DFT results

LDA run on NiPt, (110) film, about 8 Å thick ({100} on the underlying cubic axes), with Au for the outermost Pt finished: net moment = 0.37 μB/atom